First-principles data

HSE06 run on gallium dangling bond back-bonded to three N atoms with an S atom added, near the interface of Si3N4 on the polar faces of GaN, 0.6 Å into the GaN from interface 1, the Ga face, (0001), of GaN against Si3N4 (remark: one site in one model; the passivant also bonds to other atoms; this method missed its lab check) finished: isotropic 33S hyperfine parameter at the most spin-polarized atom in charge state 0 = 31.0 MHz
HSE06+D3(BJ) run on substitutional S on the O site near the interface of amorphous HfO2 on monolayer MoS2, 1.4 Å into the amorphous HfO2 from interface 2, at a site bonded to 4 Hf (remark: one site in one model; this method missed its lab check) finished: isotropic 33S hyperfine parameter at the most spin-polarized atom in charge state +1 = 23.4 MHz
HSE06 run on carbon dangling bond (three silicon neighbors) with added sulfur near the interface between SiO2 and the polar faces of 4H-SiC, 1.0 Å into the 4H-SiC from interface 2, the C face, (000-1), of 4H-SiC against SiO2 (remark: one site in one model; this method missed its lab check) finished: isotropic 33S hyperfine parameter at the most spin-polarized atom in charge state 0 = 21.3 MHz